1. Ag₂Te₂S (C2/m, #12), (010) facet, 6.4 Å film: DFT-HSE06 theoretical bandgap 0.0 eV
2. kusachiite (Bi₂CuO₄), substitutional Cl on the O site (Cl_O), 1 in 16: DFT-PBEsol (remark: not the ground state) near-Fermi-level density of states (DOS, window half-width ≈ 0.4 eV) 0.187 states/eV per atom, near-EF spin polarization -57.12 %, total magnetic moment per cell 3 μB, largest local spin magnetic moment μ_spin 0.487 μB
3. Hf₄InTe₈ (R-3m, #166), neutral native Te interstitial (Teᵢ), 52-atom cell: optB88-vdW near-Fermi-level density of states (DOS, window half-width ≈ 0.4 eV) 0.359 states/eV per atom
4. TiMoAlC (P6₃mc, #186), (11-20) facet, 7.5 Å film: DFT-r2SCAN nearest-neighbor distance averaged over all atoms 2.210 angstrom, slab thickness between the outermost nuclei 6.065 angstrom, closest atom–atom distance 2.002 angstrom